Computed values

* TmCo2Ge2 (I4/mmm): r²SCAN crystal density 9.38 g cm⁻³, formation energy ΔE_cp relative to the most competing phases -55 meV/atom, density of states at the Fermi level 0.34 per eV per atom
* monoclinic Zn8NiSc15O32 (#12): HSE (remark: the magnetic order is undecided) maximum on-site magnetic moment 0.91 Bohr magnetons, μ_0M_s 0.02 T
* popovite (Cu5O2(AsO4)2), (101) surface: r2SCAN+U+rVV10 specific surface energy 0.94 J m-2
* Zr5RuSb2 (I4/mcm): r²SCAN crystal density 7.66 g cm⁻³, formation energy ΔE_cp relative to the most competing phases 74 meV/atom, cohesive energy 5.64 eV atom⁻¹, density of states at the Fermi level 0.96 per eV per atom